DFT results

Formula & Symmetry & Functional & Remark & Static permittivity (at 0 K) \\
\hline
orthorhombic Ba$_4$O$_{10}$Ti$_3$ & Fmm2 & DFT (PBEsol) & the same calculation in r2SCAN+rVV10 missed its lab check; functionals disagree over twofold along one direction; the cell is polar, so this may be a frozen ferroelectric's response & 52 \\